## low-density amorphous InGaZnO<sub>4</sub> (5.24 g/cm³), In atom (bonded to 5 O; to 6 O without the defect; 3.53 Å from the defect) at interstitial H (charge -1; as H on metal; nearest metals In at 1.7 Å, Ga at 2.7 Å, Zn at 3.0 Å, Zn at 3.3 Å and Ga at 3.5 Å)
HSE06 on r²SCAN geometries results
remark: such values missed their lab check, which had only other elements; a learned potential made the glass; usually not the lowest form at this charge
quadrupole coupling C_Q of ¹¹⁵In: -202 MHz